DD-PBE0 on HSE06 geometries predicts that Ba on Hf's site next to Ta on Hf's site in monoclinic HfO2 (space group P21/c) (charge 0, spin 1/2, about C1 symmetry, nucleus: Ba with 8 O at 2.41 to 3.28 Å, part of the defect, 4.42 Å from the atom with the most spin) (remark: this charge is never the stable one) has a quadrupole coupling constant eQV_zz/h of ¹³⁷Ba of -117 MHz and a Voronoi spin population of the atom of 0.023 electrons.